Computed values

At the DFT-LDA level, Pb2TiMnO6 [P4/mmm] (-2.4% uniaxial strain along [110]) shows a density of states within about 0.2 eV of the Fermi level of 0.151 states/eV per atom, a spin polarisation near the Fermi level of 79.96 %, a largest spin moment on one atom of 2.530 μB, an energy relative to the unstrained cell of 5.830 meV/atom and a uniaxial stress, positive in tension of -6.787 GPa.

At the vdW-DF-C09 level, Ti2IrPtSi4 (titanium iridium platinum silicide) [Pm] (+2.25% shear strain between [010] and [100]) shows a density of states within about 0.2 eV of the Fermi level of 0.442 states/eV per atom.